First-principles data

Crystal  Symmetry  Method  Result
LaTi2Zn9  R-3m  r²SCAN  V/N 16.2 Å^3/atom
Ti4PdAl  P4/mmm  r²SCAN  CIELAB lightness 82; a* value -2; colour coordinate b* 7; chroma (C*_ab) 8
Mg2Ru2In  Cmmm  r²SCAN  V/N 18.2 Å^3/atom
SrLaBi  P4/nmm  r²SCAN+rVV10  total spin moment M_spin with spin–orbit coupling (SOC) 0.14 μB per formula unit